Simulation summary

harmonic transition-state theory on RPBE//rev-vdW-DF2 run on the reaction CH3CH(CH3)OH* → CH3CH(CH2)OH* + H* on Mo(110) precovered with 2.7 CH2CHCH2 per nm², 1.12 nm² cell (remark: may be too fast, as any rise to the separated fragments isn't counted; the reactant is unbound in this method, so this means little) finished: log10 of the forward rate constant in s⁻¹ at 200 °C = 0.6, log10 of the forward rate constant in s⁻¹ at 300 °C = 2.6, log10 of the forward rate constant in s⁻¹ at 400 °C = 4.1
DFT-r2SCAN run on amorphous Ga-Zn oxide (Ga:Zn = 5:1), O atom (bonded to 3 Ga; to 4 Ga without the defect; 3.52 Å from the defect) at interstitial H (charge +1; as a hydroxyl; nearest metals Ga at 2.3 Å, Ga at 2.4 Å, Ga at 2.6 Å, Zn at 2.6 Å and Ga at 3.1 Å) (remark: such values missed their lab check; a learned potential made the glass; the sign means little, as η is near 1) finished: C_Q(¹⁷O) = 4.29 MHz, quadrupole asymmetry parameter η = 0.90
r2SCAN ΔSCF on r2SCAN+rVV10 geometries run on hydroxylated (001) face of anatase-phase TiO2 bearing 4.7 terminal OH groups per square nanometer, surface Ti atom (bonded to 6 O; 1.5 Å below the adsorbate-free surface's top heavy atom) beside intact adsorbed ClF3, coverage 0.78 per nm² (remark: its lab check passed, but had no case like this; the real surface's full reconstruction is left out; partly dissociated, with a bond stretched by over 18%; its calibration, in a metal, may not carry over; less sure for a transition metal in a compound) finished: BE(Ti 2p3/2) relative to E_vac of the surface prior to adsorption (single-line experimental calibration) = 463.46 eV
r2SCAN+rVV10 run on lone Ni adatom on otherwise adsorbate-free α-Al2O3(0001) (remark: this method missed its lab check on barriers; functionals disagree on its spin) finished: Ed (hopping, easiest direction) = 0.433 eV